crystal  symmetry  system  method  surface energy [J m-2]
orthorhombic RuLa<sub>3</sub>  Pnma, No. 62  (010) slab  GGA-PBE  0.68
trigonal Rh<sub>11</sub>Ce<sub>4</sub>Ba<sub>2</sub>  P-3m1, No. 164  (0001) slab  GGA-PBE  0.15